First-principles data

r2SCAN run on GaZn2Y3 (space group P-3m1), +0.8% biaxial strain in the (0001) plane finished: a-axis length = 5.082 Å, c-axis length = 6.164 Å, calculated density = 5.626 g/cc, average nearest-neighbor distance = 3.029 Å, shortest bond length from Y to its first coordination sphere = 3.002 Å, longest Y bond length in the first coordination shell = 3.588 Å
r2SCAN run on VNiO4 (space group P2/c) finished: a-axis length = 4.311 Å, b-axis lattice constant = 5.373 Å, c-axis length = 4.793 Å, calculated density = 5.194 g/cc, average nearest-neighbor distance = 1.825 Å, conventional-cell β = 90.91 degrees